We ran r2SCAN+rVV10//rev-vdW-DF2 on the elementary step CH3CHCH2* + * → CH2CHCH2* + H* on NiSi2(111) with Si termination (remark: not checked against measurements) and found that its reaction energy (each species adsorbed separately) is 0.06 eV.

When Mo(NH2)I* dissociation to Mo(NH2)* and I* on the Mo/N termination of β-Mo2N(001) is calculated with rev-vdW-DF2 (remark: this method puts whole depositions too far uphill; the program warned about an electronic state), the reaction energy (each species adsorbed separately) is 0.13 eV.

We ran optB88-vdW//r2SCAN+rVV10 on the reaction SiMe3(NHSiMe3) → SiMe3* + NHSiMe3* (SiMe3(NHSiMe3) = hexamethyldisilazane) on amorphous HfO2 with 6.7 OH per nm² (1.19 nm² cell) (remark: not checked against measurements; a product has no bond to the surface, and might desorb; one patch of a glass that a learned potential made) and found that its reaction energy (from the separated reactants to the adsorbed products) is -1.00 eV.

We ran optB88-vdW//rev-vdW-DF2 on the dissociation of SiH2I* into SiH2* and I* on Si-terminated hexagonal MoSi2(10-11) (remark: not checked against measurements; the surface itself rearranges) and found that its reaction energy (each species adsorbed separately) is -0.52 eV.

We ran optB88-vdW//rev-vdW-DF2 on the elementary step CH2C(O)CHC(CH2)O* + * → CH2C(CH)O* + CH2CO* on Ru(10-15) (remark: not checked against measurements) and found that its reaction energy (each species adsorbed separately) is 0.53 eV.

We ran optB88-vdW//rev-vdW-DF2 on the reaction MoO2F2* → MoO2F* + F* on Mo(110) (remark: this method puts whole depositions too far uphill) and found that its reaction energy (each species adsorbed separately) is -0.27 eV.

We ran optB88-vdW//r2SCAN+rVV10 on the reaction Si(nPr)(OMe)3 → C6H15O3Si* + H* (by C-H scission, with the H going to the surface's N; Si(nPr)(OMe)3 = trimethoxy(propyl)silane) on clean (100) surface of TiN (cell footprint 1.16 nm²) (remark: not checked against measurements) and found that its reaction energy (from the separated reactants to the adsorbed products) is -0.81 eV.

When the reaction OH* + Hacac → acac* + H2O (Hacac = acetylacetone (enol)) on disordered RuO2/Ru(0001) with 3.8 OH nm⁻², a stand-in for ruthenium's native oxide (cell footprint 1.57 nm²) is calculated with r2SCAN+rVV10 (remark: not checked against measurements; one patch of a glass that a learned potential made), the reaction energy (from the separated reactants to the adsorbed products) is -0.71 eV, the reaction energy (from the separated reactants to the separated products) is -0.36 eV and the desorption energy of the gaseous product is 0.34 eV.